zinc-blende AlP (space group F-43m), F on P's site, neutral, F relaxed off the site, like an interstitial beside a vacancy / HSE06 (partly with r²SCAN force constants) + T-matrix and Boltzmann transport (remark: the same calculation in r2SCAN missed its lab check) / defect density required to reduce the lattice thermal conductivity by 10% at 300 K 4.6e+18 cm⁻³ / defect density required to reduce the lattice thermal conductivity by 50% at 300 K 6e+19 cm⁻³
RP-type layered perovskite Sr3Zr2O7, (001) film at +2% biaxial strain, space group Cmc21 / r²SCAN+rVV10 (remark: not checked against measurements) / calculated bandgap energy 4.06 eV
amorphous Si3N4 with 4.3 NH2 and 4.3 NH per nm², reaction NH2* + ethanedithiol → C2H5S2* + NH3 (ethanedithiol = 1,2-ethanedithiol), 1.16 nm² cell, gas at 10 Pa / transition-state theory on HSE06-D3(BJ)//r²SCAN+rVV10 (remark: r2SCAN+rVV10 missed its lab check on sticking probabilities; a higher saddle may lie on the way; its edge-sharing tetrahedra may be unusually reactive; one patch of a glass that a learned potential made; the saddle covers only part of the step; the slab has a lower form) / Arrhenius parameter Ea for the rate constant from the adsorbed state at 250 °C 0.96 eV / log k (base 10, k in s⁻¹) for the surface reaction from the adsorbed state at 250 °C 1.8 / log10 of the backward rate constant (s⁻¹) at 250 °C 12.2 / log10 of the reaction probability at 250 °C -6.9
t-HfO2 (space group P42/nmc) co-doped with 12.5% La and 6.25% Ge on cation sites plus 3.12% compensating V_O per O site, σ = 0, single SQS configuration, Hf26La4Ge2O62 / r²SCAN+rVV10 (remark: the tetragonal cell is distorted, and is tetragonal only on average) / V per cation 34.19 Å^3
In on Si's site with added H near the interface of SiO2 on Si(001), 3.6 Å into the Si from interface 1 / r²SCAN (remark: one site in one model; shallow levels aren't counted) / charge state stable for all Fermi levels in the Si band gap 0.00 e
an isolated pair of neutral Ca and Sr atoms, lowest electronic state found, relative to the separate atoms / scalar-relativistic ωB97M-V (remark: not checked against measurements) / interatomic potential energy U(r) at r = 2 Å 6.441 eV / interatomic potential energy U(r) at r = 2.2 Å 4.297 eV / interatomic potential energy U(r) at r = 2.4 Å 3.214 eV / interatomic potential energy U(r) at r = 2.6 Å 2.585 eV / interatomic potential energy U(r) at r = 2.8 Å 1.954 eV / interatomic potential energy U(r) at r = 3 Å 1.422 eV
abstraction reaction RuCl4 + SiH3 → RuCl3 + SiH3Cl in the gas phase / ωB97M-V//ωB97X-D3(BJ) (remark: this method missed its lab check on transition metals' reaction enthalpies; a ground state's spin is unsure) / H(products) − H(reactants) at 298 K -231.8 kJ mol⁻¹ / ΔG of reaction at 100 °C and 1 bar -241.2 kJ mol⁻¹ / ΔG of reaction at 200 °C and 1 bar -243.9 kJ mol⁻¹ / ΔG of reaction at 300 °C and 1 bar -246.5 kJ mol⁻¹ / ΔG of reaction at 400 °C and 1 bar -249.1 kJ mol⁻¹
InGaZnO4 quenched into the amorphous state at 3 K ps⁻¹, O atom (bonded to 2 In and 1 Ga; 2.64 Å from the defect) at interstitial H (charge +1; as a hydroxyl; nearest metals Ga at 2.3 Å, Ga at 2.6 Å, In at 2.8 Å, In at 3.1 Å and In at 3.1 Å) / r²SCAN (remark: such values missed their lab check; a learned potential made the glass) / ¹⁷O quadrupole coupling C_Q (eQV_zz/h) 5.68 MHz / EFG tensor asymmetry 0.29
α-SiO2(0001) (quartz) with 9.7 geminal Si–OH groups per nm², reacted Sn(NMe2)4 (turned into C8H26N4Sn (with H2 from the slab, on O)), areal coverage of 0.70 per square nanometer / r²SCAN on r²SCAN+rVV10 geometries (remark: other products may be lower) / ΔE_vac (adsorbate-covered minus adsorbate-free surface) -1.36 eV
isolated Ag⁰–Sn⁰ atom pair, lowest-lying state found, unrestricted orbitals / scalar-relativistic ωB97M-V (remark: unlike r2SCAN's) / twice the total spin projection (2S_z) at 0.5 Å 3
amorphous In-Ga-Zn-O (In:Ga:Zn = 2:3:1), O atom (bonded to 3 In and 1 Zn; 2.88 Å from the defect) at an O vacancy holding two H (charge 0; as two H on metals; the missing O was bonded to 1 In and 2 Ga; nearest metals Ga at 1.8 Å, In at 2.1 Å, Ga at 2.5 Å, Zn at 3.3 Å and Ga at 3.4 Å) / HSE06 on r²SCAN geometries (remark: such values missed their lab check; a learned potential made the glass) / ¹⁷O quadrupole coupling C_Q (eQV_zz/h) 1.77 MHz
gas-phase reaction H2O + Si(OCH3)(OSiH3)3 → CH3OH + Si(OH)(OSiH3)3, second reactant: a molecular model of a methoxy group; surface modeled: silica / ωB97M-V//ωB97X-D3(BJ) (remark: not checked against measurements) / enthalpy of the singlet transition state relative to the separated reactants at 298 K 79.0 kJ mol⁻¹